First-principles data

- CuSbS2 (Pnma), +1.8% shear strain between [100] and [001]: DFT-LDA CBM effective mass 0.74 m_0
- Ta2O5 (No. 12): GGA-PBEsol (remark: doubtful) CBM effective mass 0.40 m_0
- Sb4S3Te3, atomically thin sheet, biaxial in-plane strain ε = +2%: GGA-PBE CBM effective mass 0.15 m_0
- La2NiO4 (No. 69): GGA-PBE CBM effective mass 0.59 m_0
- KLaZr2O6 (No. 121), (001) biaxial strain, ε∥ = +2.4%, ε⊥ = 0: GGA-PBEsol CBM effective mass 1.42 m_0
- SnGe3Se2S2 (No. 6), biaxially strained by +3% in the (001) plane: GLLB-SC CBM effective mass 0.32 m_0
- Ga5P2As3 (No. 119), biaxially strained by -0.8% in the (001) plane: GGA-PBE CBM effective mass 0.04 m_0
- cubic BaTiO3, under uniaxial strain of +0.5% in the [110] direction: r2SCAN meta-GGA CBM effective mass 0.62 m_0; vs experimental value: unstrained BaTiO3 (P4mm): electron mass 6.5 m_e